Ti4C2SSe (space group P-6m2), (11-20) surface, 6.4 Å film by HSE06 -> work function φ 3.95 eV
(100)-oriented WFe$_{2}$Ni surface (space group I$\bar{4}$m2, tetragonal), 7.2 Å film by HSEsol -> work function φ 4.47 eV
(100)-oriented CuAl2-type FeGe$_{2}$ surface, 8.7 Å film by PBEsol -> work function φ 4.77 eV
Ir6NiGa5, (001) film, about 13 Å thick ({110} on the underlying cubic axes), with In for the outermost Ga by TM (remark: doubtful) -> work function φ 4.64 eV
(101)-oriented Hf$_{5}$Ru$_{4}$Ni surface (space group P4/mmm, tetragonal), 12.5 Å film by PBEsol -> work function φ 3.83 eV
Co6PdNi (space group P3m1), (11-20) surface, 3.8 Å film by r2SCAN -> work function φ 4.49 eV
NiSe (space group P-3m1), sheet, 4 layers by r2SCAN+rVV10 -> work function φ 4.84 eV
(110)-oriented ordered PdIn$_{0.75}$Al$_{0.25}$ surface (space group P4/mmm, tetragonal), 4.4 Å film by PBEsol -> work function φ 4.57 eV